antipolar orthorhombic (Pbca) HfO2 with Er on 6.25% of the cation sites and compensating vacancies on 1.56% of the O sites, clamped to the polar phase's (001) plane at 0% biaxial strain, in its own lowest orientation, one quasi-random Hf30Er2O63 cell by r²SCAN+rVV10 => mean Bader charge of Er 2.22 e, mean Bader charge of Hf 2.73 e, mean Bader charge of O -1.37 e
polar orthorhombic (Pca21) ZrO2 with Er on 6.25% of the cation sites and compensating vacancies on 1.56% of the O sites, clamped to the polar phase's (001) plane at +2% biaxial strain, in its own lowest orientation, one quasi-random Zr30Er2O63 cell by r²SCAN+rVV10 => mean Bader charge of Er 2.21 e, mean Bader charge of Zr 2.69 e, mean Bader charge of O -1.35 e